Calculated properties

According to r²SCAN, As$_{\mathrm{Sb}}^{0}$ (site 2 of 3) in Al$_5$As$_2$Sb$_3$ (R3m, rhombohedral) (supercell of 40 atoms) has an average outward displacement of the defect's nearest neighbors of -0.133 Å and a largest host-atom relaxation distance of 0.139 Å.
According to r²SCAN, Sc$_{\mathrm{Mg}}^{0}$ in PtScMg (Pnma, orthorhombic) (24-atom supercell, referenced to the pure elements) has a formation enthalpy of -0.16 eV.
According to HSE, Pb$_3$SnNb$_2$ (Fdd2, orthorhombic) has an enthalpy of formation of 0.02 eV/atom.
At the PET-MAD-S 1.6 (machine-learned potential) level, the (10$\bar{1}$0) surface of palladium(II) hexafluoropalladate(IV) (PdF$_3$) (P321, trigonal) (t$_{film}$ = 15.6 Å) shows a surface energy γ of 0.34 J/m^2.
According to HSE, Ba substituting for Rb in Cs3RbCu2As2 (Pm) (1 in 4) (remark: doubtful: it includes the strain energy of another functional's geometry) has a substitution energy of 0.26 eV.
According to OFR2, Cd$_{\mathrm{In}}$ in Cu$_3$InO$_2$ (Ibam, orthorhombic) (16.7% Cd doping) has a N(E) within ~0.4 eV of E$_F$ of 0.211 states/eV per atom.
According to DFT-LDA, CaC$_2$N$_2$S$_2$ (C2/c, monoclinic) has a theoretical max. energy gap near E$_F$ of 3.343 eV and a theoretical E$_{LUMO}$ − E$_{HOMO}$ of 3.343 eV.
At the PET-OMat-S (machine-learned potential) level, Pd3Ni3AgAu2In6 (R3) shows an average volume per atom of 18.6 Å^3/atom.
According to r²SCAN+SOC, a neutral Bi-on-As antisite in Pd5BiAs (P4/mmm) (28-atom cell) has a N(E) within ~0.4 eV of E$_F$ of 0.500 states/eV per atom.
According to PET-MAD-S 1.6 (machine-learned potential), v$_{\mathrm{Si}}^{0}$ (site 1 of 4) in TiHfSi$_4$ (Pmma, orthorhombic) (48-atom supercell, referenced to the pure elements) has a formation enthalpy of 0.53 eV.
At the DFT-LDA level, a two-dimensional (2D) nanosheet of Ga$_3$In$_3$Se$_4$Te$_2$ (Cm, monoclinic) (2 layers thick) shows an electron effective mass m* of 0.13 m_0.
At the GGA-PBEsol level, the FeTi$_2$(001) surface (I4/mmm, tetragonal) (t$_{film}$ = 9.4 Å) shows a vacuum work function of 3.92 eV.
According to PET-OMat-S (machine-learned potential), Li$_{\mathrm{Mg}}$ (4-fold site) in magnesium boronitride (Mg$_3$BN$_3$) (P4/mmm, tetragonal) (1 in every 24 substituted) has a substitution energy of 1.32 eV.
At the GGA-PBEsol level, Cl substituting for S (site 1 of 2) in Zn5S2SeTe2 (Cm) (1 in 6) shows a substitution energy of 1.44 eV.
At the GGA-PBEsol level, the Pd$_2$Pt$_4$Mg$_2$B(101) surface (I4/mmm, tetragonal) (t$_{film}$ = 18.6 Å) shows a surface energy γ of 1.84 J/m^2.
According to rev-vdW-DF2, S$_{\mathrm{Te}}$ (site 1 of 3) in Hf$_5$Te$_8$ (C2/m, monoclinic) (1 in every 16 substituted) has a N(E) within ~0.4 eV of E$_F$ of 0.479 states/eV per atom.
According to HSE, the RuTaGe(11$\bar{2}$0) surface (P$\bar{6}$m2, hexagonal) (t$_{film}$ = 4.3 Å) has a theoretical band gap of 0.00 eV.
According to HSE, the point defect Ga_Zn (site 2 of 2) in BeHgZn2Te4 (I-4) (substitution level 1/10) has a substitution energy of 1.44 eV.
According to MS1, H$_{\mathrm{i}}^{0}$ in AuPd$_6$Fe$_2$ (Fmmm, orthorhombic) (supercell of 27 atoms) has a N(E) within ~0.4 eV of E$_F$ of 0.635 states/eV per atom, a degree of spin polarisation around E$_F$ of -45.35 %, a total magnetic moment per cell of 25.63 μ_B and a maximum local spin moment of 3.406 μ_B.
At the r²SCAN level, Nb$_{\mathrm{W}}$ (site 2 of 4) in Ni$_3$W$_4$ (P1, triclinic) (1 in every 16 substituted) shows a N(E) within ~0.4 eV of E$_F$ of 0.884 states/eV per atom.
At the r²SCAN level, Ga$_2$MnS$_2$Se$_2$ (P1, triclinic) shows a maximum local spin moment of 4.364 μ_B.
At the HSE level, the (010) surface of RuCo2Ni2Al5 (Amm2) (6.0 Å film) shows a theoretical band gap of 0.00 eV.
According to HSE, the Nb$_3$N(100) surface (Pnma, orthorhombic) (t$_{film}$ = 11.0 Å) (remark: doubtful: it includes the strain energy of another functional's geometry) has a surface energy γ of 2.53 J/m^2.
At the HSE level, Ga$_{\mathrm{In}}$ in InPd$_2$Np$_2$ (P4/mbm, tetragonal) (1 in every 6 substituted) (remark: not the ground state) shows a maximum local spin moment of 3.661 μ_B.